Formula & System & Method & Remark & Core-level Hf 4f7/2 binding-energy shift (relative to Hf bonded to O and 11 C in gaseous Hf(MeCp)2Me(OMe)) [eV] \\
\hline
hydroxyl-covered monoclinic HfO$_2$($\bar{1}$11) with OH densities of 2.3 nm⁻² (terminal) and 2.3 nm⁻² (bridging) & Hf atom (bonded to O and 11 C, and to O of the surface) of intact adsorbed Hf(MeCp)2Me(OMe), coverage 0.76 × 10¹⁴ cm⁻² & HSE06 ΔSCF on r2SCAN+rVV10 geometries & not checked against measurements; less sure for a transition metal in a compound & 0.28 \\